DFT results

According to HSE06, substitutional V at the Mo site in freestanding monolayer 2H-MoS2 under 4% biaxial tensile strain (remark: a hybrid suits the metal reservoir poorly; a lower bound, as the guest's own compounds aren't counted; not checked against measurements) has a formation energy when neutral (Mo-rich, with V from bcc V) of 0.06 eV and a formation energy when neutral (S-rich, with V from bcc V) of -2.72 eV.
At the HSE06 level, vanadium on W's site beside an adatom of H in free-standing monolayer 2H-WSe2 (remark: the same atoms are lower as another defect; a hybrid suits the metal reservoir poorly; a lower bound, as the guest's own compounds aren't counted; not checked against measurements) shows a formation energy when neutral (W-rich, with V from bcc V and H from H2 gas) of 0.36 eV and a formation energy when neutral (Se-rich, with V from bcc V and H from H2 gas) of -1.58 eV.
At the r2SCAN+rVV10 level, (CN)_S in free-standing monolayer 2H-WS2 (remark: a lower bound, as the guest's own compounds aren't counted; not checked against measurements) shows a formation energy when neutral (W-rich, with C from graphite and N from N2 gas) of 2.49 eV and a formation energy when neutral (S-rich, with C from graphite and N from N2 gas) of 3.77 eV.